Ba2BeH6 (space group C2, monoclinic), start: HSE06 / GW (G0W0@HSE06) / calculated band gap: 5.16 eV